Computed values

ωB97X-D3(BJ) gives gaseous InH3(C2H4)⁻ (doublet, anion of: (ethylene)trihydridoindium) a smallest H–In–H valence angle of 111 deg and a largest H–In–H bond angle of 112 deg.